DFT results

Formula, Space group, System, Functional, Remark, Result
amorphous In-Zn oxide (In:Zn = 2:1), -, "O atom (bonded to 1 In and 2 Zn; to 2 In and 2 Zn without the defect; 2.91 Å from the defect) at an O vacancy (charge +2; the missing O was bonded to 3 In; nearest metals In at 2.0 Å, In at 2.3 Å, Zn at 3.3 Å, In at 3.3 Å and In at 3.6 Å)", LAK on r²SCAN geometries, such values missed their lab check; a learned potential made the glass; the structure isn't a minimum in HSE06; includes a lasting rearrangement of the glass, ¹⁷O QCC (C_Q) 4.10 MHz
"La/Mo co-substituted Pca2₁ ZrO2 (La on 12.5% of cation sites, Mo on 6.25% of cation sites)", -, "zero stress, single Zr26La4Mo2O64 SQS, homogeneous polarization switching via the tetragonal phase", r²SCAN+rVV10, this method missed its lab check; the path passes a structure below both polar states; probably an upper bound; the tetragonal structure is distorted; real films switch at far lower fields, "E_c,int from the path's maximum slope, forward direction 5.9 MV/cm; intrinsic coercive field for backward switching, from the steepest slope of the energy path 12.2 MV/cm"
amorphous InGaO_x (In/Ga = 1/5), -, "In atom (bonded to 5 O; 2.32 Å from the defect) at an O vacancy holding two H (charge +2; as one H on metal and a hydroxyl; the missing O was bonded to 1 In and 2 Ga; nearest metals Ga at 1.8 Å, Ga at 1.9 Å, In at 2.3 Å, Ga at 3.1 Å and Ga at 3.3 Å)", r2SCAN, "not checked against measurements; a learned potential made the glass; without the cell's charged background, about 0.2 eV higher per unit of positive charge; with the core hole its sign may differ", "In 1s BE shift (initial state only) vs. mean In BE of the defect-free film 0.53 eV; In 1s binding energy shift in the initial-state approximation, relative to the same atom without the defect 0.28 eV"
rutile magnesium fluoride, -, substitutional silver impurity at the magnesium site, DD-RSH-CAM, this charge state isn't settled, "shortest Ag–F bond length, q = 0 2.05 Å; Δr(Ag) from the lattice site, q = 0 0.00 Å; shortest Ag–F bond length, q = -1 2.26 Å; Δr(Ag) from the lattice site, q = -1 0.02 Å; shortest Ag–F bond length, q = -3 2.45 Å; Δr(Ag) from the lattice site, q = -3 1.34 Å"
one fluorine atom introduced into the amorphous Ti42C17N41 structure, -, "averaged over cells, 50% occupancy of the most stable site in equilibrium with ideal F2 gas", RPBE on rescaled r²SCAN geometries, "not checked against measurements; a site's energy may be too low, if the glass itself settled; a cell of the glass isn't fully settled; a most stable site has a host atom moved to another place, and a lower one may have been missed; the glass itself settled at a site, which makes this unsure; a learned potential made the glass", base-10 logarithm of the gas pressure in bar at 25 °C -120.4; base-10 logarithm of the gas pressure in bar at 100 °C -94.5; base-10 logarithm of the gas pressure in bar at 400 °C -48.7
amorphous InZnO_x (In/Zn = 1/5), -, "O atom (bonded to 4 Zn; 3.28 Å from the defect) at an O vacancy holding one H (charge +1; as H on metal; the missing O was bonded to 1 In and 3 Zn; nearest metals In at 2.0 Å, Zn at 2.1 Å, Zn at 2.3 Å, Zn at 3.1 Å and Zn at 3.2 Å)", r2SCAN, "not checked against measurements; a learned potential made the glass; without the cell's charged background, about 0.2 eV higher per unit of positive charge; with the core hole its sign may differ", "O 1s BE shift (initial state only) vs. mean O BE of the defect-free film 0.62 eV; O 1s binding energy shift in the initial-state approximation, relative to the same atom without the defect 0.42 eV"
"Mo(110), with half a layer of O in threefold hollows (2×1)", -, "band of the symmetric C-H stretch of CH3 bonded to N (one mode per cell) at the reacting site after the step SiMe3(NMe2) → SiMe3* + NMe2*, 1.1 nm² cell", rev-vdW-DF2, the product may have lower forms, average interatomic distance in the bonds that stretch 1.104 Å
aluminum nitride, "P63mc, hexagonal", "cleavage fracture on (10-14) planes, wurtzite, cleaved between planes 0.38 Å apart, Al-terminated on both faces", r2SCAN, not checked against measurements, maximum traction under rigid separation 53.1 GPa; crack opening at the maximum of the traction–separation curve 0.6 Å